| Compound | System | Functional | Remark | Thermodynamically stable charge state for E_F at the GaN valence band maximum [e] | Favored charge state under n-type-limit conditions, E_F = E_C of GaN [e] |
|---|---|---|---|---|---|
| (V_O + H) near the interface of GaN(0001) with overlying Al2SiO5 | 1.1 Å deep in a-Al2SiO5 on N-face GaN (000-1), interface 2 | HSE | one site in one model; shallow levels aren't counted; the passivant doesn't stay bonded at the defect; includes a wider rearrangement of the stack; its depth differs with its charge | 3 | 1 |
| Ga_Si substitutional defect near the Si3N4/GaN interface, polar-face model | 0.8 Å into the amorphous Si3N4 from interface 2, the N face, (000-1), of GaN against Si3N4, at a site bonded to 4 N | HISS | one site in one model; shallow levels aren't counted | 0.00 | -1 |